Calculated properties

tetragonal MnAgAl2 (space group P4/mmm), neutral manganese-on-silver antisite defect (MnAg), 32-atom cell / DFT-r2SCAN / average outward displacement of the defect's nearest neighbors -0.024 Å / largest displacement magnitude among host-lattice atoms 0.050 Å
hexagonal Mo2SSe2Te (space group P-6m2) / optB88-vdW (remark: doubtful: it includes the strain energy of another functional's geometry) / formation energy per atom -0.61 eV atom⁻¹
monoclinic MgZnGeO4 (space group Cm) / DFT-r2SCAN / cell volume per atom 11.9 Å³/atom
monoclinic Zn2Cr3O8(100) surface (space group C2/m), 9.5 Å film / PBEsol+DMFT / largest long-lived d-shell local moment in the paramagnetic state 2.013 μ_B / maximum instantaneous local moment of a d shell 2.369 μ_B
orthorhombic Na2LiBiO4 (space group Fmmm) / DFT (LDA) (remark: doubtful: it includes the strain energy of another functional's geometry) / excess enthalpy over a mechanical mixture of I4/mmm Li3BiO4 and I4/mmm Na3BiO4 32.85 meV atom⁻¹
rhombohedral Mg4Au3Cu (space group R-3m) / MACE-MPA-0 (machine-learned potential) (remark: without LO-TO splitting) / highest phonon wavenumber at q = 0 (without LO–TO splitting) 254 cm-1
monoclinic Zr4Nb2C3N3 (space group C2/m) / DFT-r2SCAN / DOS within ~0.4 eV of EF 0.249 states/eV per atom
tetragonal Mg3MnO4(100) surface (space group I4/mmm), 4.3 Å film / BEEF-vdW (remark: not the ground state) / calculated Eg 0.36 eV
V3Ru (space group Cmcm) / vdW-DF3-opt1 / DOS within ~0.2 eV of EF 0.574 states/eV per atom
hexagonal BaAuGe (space group P63/mmc) / DFT-r2SCAN / DOS within ~0.4 eV of EF 0.690 states/eV per atom
tetragonal PdNi2Sn (space group P4/mmm), indium incorporated on the tin sublattice (InSn), 25% In / HSE12s / DOS within ~0.4 eV of EF 0.501 states/eV per atom
tetragonal Ti6CN2(001) surface (space group P42/mnm), 18.2 Å film / DFT-r2SCAN / vacuum work function 3.03 eV
orthorhombic MnPdCo5Ni (space group Amm2) / DFT-PBEsol / net magnetization 1.50 Bohr magnetons per atom
orthorhombic La2Ir5Ni5 (space group Pmmm) / HSE03 / DOS within ~0.4 eV of EF 0.616 states/eV per atom
tetragonal TiNbCo4Ag2 (space group P-4m2), neutral vacancy on the titanium sublattice (VTi), 32-atom cell, from the pure elements / DFT-PBEsol / formation enthalpy 3.03 eV
BaSn2Te3 (space group Pmc21), (110) surface, 4.1 Å film / DFT-PBEsol / calculated Eg 1.31 eV